First-principles data

[HSE06 ΔSCF on r²SCAN geometries] monoclinic hafnium oxide, C(O)–Lu(Hf) complex, charge +3, on the O site with 3 Hf at 2.04 to 2.14 Å, atom: C with 2 O at 1.32 to 1.33 Å and 2 Hf at 2.39 to 2.65 Å, part of the defect (remark: such values missed their lab check): C 1s binding energy minus that of interstitial carbon in charge state +4 = -2.98 eV
[RPBE ΔSCF on r²SCAN+rVV10 geometries] uncovered (110) face of molybdenum, Hf atom (bonded to 4 O, and to Mo of the surface) of intact adsorbed Hf(OtBu)4, adsorbed at an areal density of 0.65/nm² (remark: not checked against measurements; less sure for a transition metal in a compound): core-level Hf 4f7/2 binding-energy shift (relative to Hf bonded to 4 O in gaseous Hf(OtBu)4, after adding the adsorbate-free surface's work function) = -1.28 eV